Computed values

TiO₂ (titanium dioxide) (P6₄22) / GGA-PBEsol (remark: doubtful) / directionally averaged hole effective mass (harmonic mean) 1.656 mₑ; vs experimental value: TiO2 (anatase, I41/amd): hole mass = 0.8 m_e (298 K)
tetragonal perovskite lead titanate, -1.5% uniaxial deformation along [110] / GGA-PBE / directionally averaged hole effective mass (harmonic mean) 0.597 mₑ / strain energy 1.708 meV per atom / uniaxial tensile stress (negative in compression) -2.577 GPa
La₂YScO₆ (P3m1) / GGA-PBE / directionally averaged hole effective mass (harmonic mean) 4.180 mₑ
2H-aluminum nitride, P = 12 GPa / GGA-PBEsol / directionally averaged hole effective mass (harmonic mean) 0.669 mₑ
K2PtBr4 (P4/mmm), +2.4% biaxial strain in the (001) plane / r²SCAN (remark: doubtful) / directionally averaged hole effective mass (harmonic mean) 3.913 mₑ
K₂ClBr (R-3m), +1% (0001) biaxial strain, out-of-plane dimension fixed / AM05 / directionally averaged hole effective mass (harmonic mean) 1.865 mₑ / strain energy 0.723 meV per atom / mean in-plane stress σ∥ (positive = tensile) 0.326 GPa
GaAl₄BN₆ (Cm), P = 3 GPa / PBE+D3 / directionally averaged hole effective mass (harmonic mean) 0.805 mₑ
LuBiTa₂Se₈ (Cm) / GGA-PBEsol / directionally averaged hole effective mass (harmonic mean) 0.791 mₑ
GeSiO₄ (C2), +3% uniaxial deformation along [001] / GLLB-SC (remark: doubtful) / directionally averaged hole effective mass (harmonic mean) 3.665 mₑ
MoSSe (P-6m2), -0.5% uniaxial deformation along [11-20] / r2SCAN+rVV10 / directionally averaged hole effective mass (harmonic mean) 0.759 mₑ
Sr₂ZrSnO₆ (P4/mmm) / r²SCAN (remark: doubtful) / directionally averaged hole effective mass (harmonic mean) 1.194 mₑ
ScBiAl₂O₆ (R3), lattice parameters set to ScInAl₂O₆ values / GGA-PBEsol / directionally averaged hole effective mass (harmonic mean) 1.498 mₑ